{"compound": "O6TeTi2", "space_group": "P31m", "method": "r²SCAN with independent particles and HSE06's gap, at long wavelengths", "long-wave birefringence by independent particles": 0.243, "long-wave refractive index by independent particles": 2.25}